Calculated properties

Formula  Space group  Theory  Incompressibility [GPa]
triclinic NaLa(O2)2  No. 2  r2SCAN meta-GGA  82
monoclinic Ba3PO2N2F  No. 15  r2SCAN meta-GGA  74
rhombohedral Rb2Ni9In11  No. 166  r2SCAN meta-GGA  35
monoclinic Co16SbO3(TeO3)7F16  No. 6  r²SCAN+U  81
monoclinic Na5TlCo2Hf2V6O24  No. 5  r2SCAN meta-GGA  78
orthorhombic NbMoGe2Sb2  No. 51  r2SCAN meta-GGA  135
Nb8Ga3N4  P-6m2  r2SCAN meta-GGA  202
monoclinic YHf2Zr10C8O8  No. 12  r2SCAN meta-GGA  139
orthorhombic IrIn3  No. 63  r2SCAN meta-GGA  101
hexagonal ZrPd3  No. 194  r2SCAN meta-GGA  185
triclinic Na3ScCl6  No. 1  r²SCAN+rVV10  22
monoclinic SiS2  No. 15  r2SCAN meta-GGA  18